Simulation summary

VW$_{2}$NbSi$_{4}$ in Pmm2 by PET-OMat-S (machine-learned potential) (remark: doubtful: it relaxed to a cell whose proportions differ from the given one's by over 8%) => K$_{0}$ 183 GPa